Computed values

According to PBEsol, CrMoB4 (space group Immm) has a magnetization M of 0.2 μB per atom.

According to revPBE, Pd$_2$CoMn (space group Pmmm) has a magnetization M of 1.6 μB per atom.